crystal	symmetry	system	theory	remark	result
a-La2O3/a-SiO2 interface with a nearby oxygen vacancy	-	0.3 Å into the amorphous SiO2 from interface 1, total charge 0, reaction: the O vacancy + H2 → 2 H on its cations	DFT-HSE06	one path at one site in one model; may include a change elsewhere in the stack; not checked against measurements	barrier for the forward reaction 0.06 eV; reverse barrier 1.02 eV; ΔE_rxn -0.96 eV
non-crystalline In-Ga oxide of metal composition In:Ga = 1:5	-	O atom (of a hydroxyl; neighbours Ga at 1.93 Å (which has 4 O), Ga at 2.03 Å (5 O), In at 2.46 Å (6 O); H at 0.997 Å; 1.0 Å from the defect) at interstitial H (charge +1; as a hydroxyl; nearest metals Ga at 2.5 Å, In at 2.6 Å, Ga at 2.6 Å, Ga at 2.7 Å and In at 2.8 Å), broadening of 1 eV, energy axis shifted so the ZnO peak matches experiment	LAK with a full core hole on r2SCAN geometries	such values missed their lab check; a learned potential made the glass	rising-edge energy at 0.25 Mb in the O K-edge absorption spectrum 534.21 eV; centroid energy of the O K-edge absorption spectrum between 528 and 548 eV 539.66 eV; oxygen K-edge absorption peak energy (1st of 2 peaks) 535.9 eV; O K-edge photoabsorption peak location (no. 2 of 2) 538.2 eV
Cu	Fm-3m, No. 225	Pb solute atom at the (111) surface, unreconstructed vicinal (557), A-type steps, 12.4 Å terraces, Pb adatom attached to the step, one per 7.6 Å of step length	DFT-PBEsol	converged only to about 0.04 eV	work function change relative to the clean surface -0.12 eV
WS2	-	recoiling W atom, 2H polytype, bonded to 6 S, 150-atom cell at 0 K, at r2SCAN+rVV10's lattice, kicked along [1 -0.71 -0.29 -0.73], 24° from pointing at a bonded neighbour, on a line that passes 1.0 Å from the S atom 2.2 Å ahead, one trajectory after a recoil of 18.8 eV	r2SCAN molecular dynamics	-	elapsed time t at peak PE 184.2 fs; PKA displacement magnitude Δr at maximum E_pot 3.29 Å; S–S distance of closest approach in the simulation cell 2.21 Å; closest approach between any sulfur atom and any tungsten atom in the cell 1.87 Å; W–W distance of closest approach in the simulation cell 2.36 Å
ordered Ga0.25Al0.75P	P-43m, No. 215	substitutional Re impurity at the Ga site (ReGa), chemically ordered alloy	DD-RSH-CAM	-	dNN(Re–P) at q = -1 2.32 Å; off-center distance of the Re dopant, charge state -1 0.08 Å
reaction AlH3(N(CH3)3)* → AlH3* + N(CH3)3* on Mo(110) precovered with 2.9 (CH3)3CN per nm²	-	surface cell area 1.75 nm²	optB88-vdW//rev-vdW-DF2	the same calculation in rev-vdW-DF2 missed its lab check on clean surfaces' barriers; it may split as it lands; only an estimate, as no saddle converged	intrinsic activation energy of the surface step, from the adsorbed reactant 1.26 eV
gaseous TeMe(NEt2)	-	name: (diethylamido)(methyl)tellurium	ωB97M-V//ωB97X-D3(BJ)	-	weight of Te-centered 5p orbitals in the fragmented anion's excess-electron orbital 92 %; r_rms of the excess-electron orbital (fragmented anion) 1.9 Å
2-atom palladium cluster adsorbed on the α-cristobalite SiO2(101) surface bearing 2.4 trimethylsiloxy and 2.4 OH groups per nm²	-	not reacted with the substrate	HSE06+D3(BJ)//r2SCAN+rVV10	the same calculation in r2SCAN+rVV10 missed its lab check; may include a change of the surface itself; an atom lies within the surface; rests on an intact structure that is metastable against reacting with the surface	relative energy of the upright or heaped isomer with respect to the flat-lying isomer 0.40 eV
the gas-phase ion-pair formation e⁻ + SbMe2(NiPr2) → SbMe2⁻ + NiPr2⁺ (rearranged) + e⁻	-	-	B2GP-PLYP-D3(BJ)//ωB97X-D3(BJ)	not checked against measurements	thermodynamic threshold energy at 0 K 6.01 eV
vapor-phase oxidative addition (OA) step RhH(CO)3 + CH3OH → RhH2(CH3O)(CO)3	-	-	PW6B95-D3(BJ)//ωB97X-D3(BJ)	the same calculation in ωB97M-V missed its lab check on activation energies	ΔH‡(298 K) relative to separated reactants on the singlet surface 161.6 kJ/mol
O interstitial near the m-HfO2(001)/a-SiO2 interface	-	2.2 Å into the monoclinic HfO2 from interface 1, bonded to 2 Hf + 1 O at charge +2, bonded to 2 Hf + 1 Si at charge -2	DFT-HSE06	one site in one model; the defect moves or rebonds away from this site; not converged with the cell's size; its depth differs with its charge; this method missed its lab check	E(0/-2) − Ev, m-HfO2 1.98 eV; E_CBM(monoclinic HfO2) − ε(0/-2) 3.70 eV; (0/-2) charge transition level above the a-SiO2 VBM 2.52 eV; separation between the amorphous SiO2 conduction-band edge and the 0/-2 trap level, EC − Et 4.95 eV
cleavage of the Ga–N bond by HF in water for the Ga(NH2)2(NH3)-NHGa(NH2)2(NH3) cluster model of GaN	-	extra explicit waters: 3, etchant: 1 M, path: new group binds to the metal first	LC-ωPBE-D3(BJ)/SMD//B3LYP-D4	this method missed its lab check; the change with temperature is unreliable; the metal has fewer neighbors than in many solids, so may react far more easily than its film; the metal may hold too few waters; ωB97M-V's barriers on metals are below measured ones; forms with a further bridge, which can be much lower, were left out	log10(k_Eyring/s⁻¹) per bond at 80 °C with 1 mol/L etchant 2.5